With DFT-r2SCAN, we obtain for Cs2HfMgBr6 in #164 a hole mass (harmonic mean over directions) of 1.148 m_e.

With DFT (LDA), we obtain for Y6InGaN8 in #12 (uniaxial [010] strain of +1.6%) a hole mass (harmonic mean over directions) of 0.557 m_e, an energy relative to the unstrained cell of 2.311 meV/atom and a uniaxial stress, positive in tension of 3.532 GPa.

With rev-vdW-DF2, we obtain for W4S3Se4Te in Cm (-0.8% uniaxial strain along [010]) a hole mass (harmonic mean over directions) of 0.960 m_e, an energy relative to the unstrained cell of 0.829 meV/atom and a uniaxial stress, positive in tension of -1.575 GPa.

With GLLB-SC, we obtain for MgHgS2 in R3m a hole mass (harmonic mean over directions) of 0.396 m_e.

In experiments on InSe (hexagonal), the hole mass is 0.5 m_e (in the basal plane). With DFT (LDA), we obtain for monoclinic InSe in #12 a hole mass (harmonic mean over directions) of 0.212 m_e.

Calculations on ScBiFe2O6 in #146 with DFT-PBEsol (remark: doubtful) yield a hole mass (harmonic mean over directions) of 1.365 m_e.

With DFT (LDA), we obtain for K3BaSe2I in #123 (remark: doubtful) a hole mass (harmonic mean over directions) of 0.515 m_e.

With DFT-PBEsol, we obtain for a sheet of Sb2S3 (+2% uniaxial strain in its plane, at right angles to a shortest lattice vector) (remark: doubtful: the k-points may have missed a band edge, or a crossing of bands) a hole mass (harmonic mean over directions) of 1.942 m_e.

With DFT-r2SCAN, we obtain for K3LaI6 in Fm-3m (on the lattice of K3LaBr6) (remark: doubtful) a hole mass (harmonic mean over directions) of 1.016 m_e.

With r²SCAN+rVV10, we obtain for SiO2 in #181 (remark: doubtful) a hole mass (harmonic mean over directions) of 2.971 m_e.

Calculations on MgSnZn2O4 in #111 with DFT-PBEsol (remark: doubtful) yield a hole mass (harmonic mean over directions) of 1.632 m_e.

With DFT-r2SCAN, we obtain for ScTaO4 in #119 a hole mass (harmonic mean over directions) of 1.808 m_e.